crystal & space group & theory & result \\
\hline
Hf2WPd & P4/mmm & r²SCAN & mean Bader basin volume (Hf) 14.2 Å³; mean Bader basin volume (W) 22.4 Å³; mean Bader basin volume (Pd) 21.8 Å³ \\
Ba2ZnIn7 & P-4m2 & r²SCAN & permittivity at 633 nm (ε1) -0.95; permittivity at 633 nm (ε2) 25 \\
Cs2Ce(BO3)2 & R-3m & r2SCAN+SOC & valence spin splitting 0.00 meV; valence spin splitting coefficient α 0.00 eV Å; conduction spin splitting 0.00 meV; conduction spin splitting coefficient α 0.00 eV Å \\
MnCaBaF$_{7}$ & P2$_{1}$/c & r2SCAN+U & energy above hull 35 meV/atom; density 4.25 g/cm³ \\
AlIrFeHf & F$\bar{4}$3m & r²SCAN & bulk modulus 216 GPa \\
CoZnSrF$_{6}$ & P$\bar{3}$1c & r2SCAN+U & bulk modulus 75 GPa \\
MoGa$_{2}$MnO$_{8}$ & Cmmm & r2SCAN+U & bulk modulus 202 GPa \\
Na6TlF12 & R-3 & HSE06 & sizes of the largest moments within atomic spheres (F) 0.49 μB \\